First-principles data

Rb2NiSb2 [Cmcm], (100) surface, 7.3 Å film by HSE06 → ionization potential 2.95 eV
ordered In0.375Ga0.375Al0.25P [Pmm2, #25], neutral aluminum vacancy (V_Al) (site 1 of 2), 64-atom cell, from the pure elements by PET-MAD-S 1.6 (machine-learned potential) → E_form 4.70 eV
ZnRu2Y3(110) surface [P4/mmm, #123], 9.6 Å film by optB86b-vdW (remark: doubtful: it includes the strain energy of another functional's geometry) → specific surface energy 1.57 J/m2
Ba2Lu2CuAgS6 [Amm2] by PET-MAD-S 1.6+D3(BJ) (machine-learned potential) → elastic-constant Debye temperature TD 278.3 K